formula  symmetry  functional  electrons per atom (filled shells, O 2p)  band centre from the valence band top (filled shells, O 2p) [eV]
CaGaIO₆  P-31c, #163  r²SCAN  5.0  -2.07